mBEEF run on Y2Co4Si3P in P4mm, #99, +2% uniaxial strain parallel to [110] finished: magnetic moment = 0.16 μB per atom
HISS run on Na2TiN2 in P-3m1, #164 finished: single-crystal elastic constant C33 = 23.05 GPa, single-crystal elastic constant C44 = 1.22 GPa, polycrystalline Poisson's ratio ν (Hill average) = 0.281
DFT-LDA run on KHSO3 in P-1, #2 finished: average volume per atom = 11.8 Å³ per atom
DFT (PBEsol) run on LiYbAg2P2 in P-3m1, #164 finished: single-crystal elastic constant C33 = 116.4 GPa, single-crystal elastic constant C44 = 32.54 GPa, polycrystalline Poisson's ratio ν (Hill average) = 0.311, aggregate compressional wave velocity VP = 4.132 km/s, transverse elastic wave velocity in the polycrystal = 2.162 km/s, θD from the mean sound velocity = 281.5 K